Simulation summary

crystal, symmetry, case, theory, remark, mean magnitude of the group velocity on the Fermi surface [10⁵ m/s]
FeSi, Pm-3m, +2% biaxial strain in the (001) plane, MVS, doubtful, 1.740
MgAu2Ga, P4/mmm, -, r2SCAN meta-GGA, doubtful, 12.42